First-principles data

* MgHf3C4 in Pm-3m: PBEsol Poisson's ratio (Hill average) 0.264, longitudinal speed of sound in a polycrystal 5.922 km/s, transverse speed of sound in a polycrystal 3.356 km/s, elastic Debye temperature 482.8 K